DFT results

crystal  space group  system  experiment  functional  remark  result
SrMg2PtIn(100) slab  I4mm  10.9-Å-thick slab  -  HSE06  -  density of states within about 0.2 eV of the Fermi energy 0.473 states/eV per atom
La2Pt4Al3Si  P-4m2  neutral Pt self-interstitial, 30 atoms/cell  -  r2SCAN+SOC  -  density of states within about 0.4 eV of the Fermi energy 0.509 states/eV per atom
iron(II) tantalate (FeTa2O6)  C2/m  -  -  PBEsol  -  enthalpy of formation -2.4 eV per atom
Ti2V2W3(10-11) slab  R-3m  11.2-Å-thick slab  -  PBEsol  -  magnetic moment 0.1 Bohr magnetons per atom
barium titanate (BaTiO3)  C2/c  (010) surface, 10.8-Å-thick slab  BaTiO3 (phase not stated): electron affinity = 3.82 eV (conduction band minimum relative to vacuum)  PBEsol  -  conduction band minimum below the vacuum level 1.8 eV
beryllium diphosphide (BeP2)  P21/c  (001) surface, 3.4-Å-thick slab  -  HSE06  -  conduction band minimum below the vacuum level 4.4 eV
K2PtAs2(100) slab  Cmcm  12.6-Å-thick slab  -  LDA  doubtful: it includes the strain energy of another functional's geometry  surface energy γ 0.4 J/m2
Sc2CuGa2  P4/mbm  neutral vacant Sc site, 30-site supercell, all Δμ = 0 relative to the elemental phases  -  SevenNet-l3i5 (machine-learned potential)  -  energy of formation 2.0 eV